Crystal  Space group  Case  Functional  Remark  Result
AlCdCrF<sub>6</sub>  P312  -  PBEsol+DMFT  -  calculated energy gap 2.50 eV
Heusler InMnPd<sub>2</sub>  -  ε<sub>biax</sub> = +0.75% in the (001) plane  DFT-r2SCAN  without LO-TO splitting  maximum zone-center phonon frequency (no LO-TO splitting) 184 cm^-1
AlAsBSb  R3m  -  WC  -  calculated energy gap 0.00 eV
rhombohedral S  -  -  rVV10  -  lowest zone-center optical phonon frequency (negative if imaginary) 97.91 cm^-1